With r2SCAN+rVV10, we obtain for K$_{2}$Tl$_{12}$O$_{7}$ (space group P$\bar{3}$, No. 147) an energy above the convex hull of 0.0 meV per atom, an atomization energy per atom of 3.19 eV per atom, a ρ of 9.19 g/cm³ and a formation energy E$_{f}$ calculated with spin–orbit coupling (SOC) of -0.747 eV per atom. Calculations on Sb$_{2}$O$_{2}$(CO$_{3}$) (space group Cm, No. 8) with r2SCAN+rVV10 shifted to the HSE06 gap yield a long-wavelength refractive index of 2.02, a high-frequency relative permittivity of 4.06, an index of refraction at 589 nm of 2.07, a birefringence Δn at long wavelengths of 0.128, a 589 nm birefringence of 0.142 and a constringence of 24.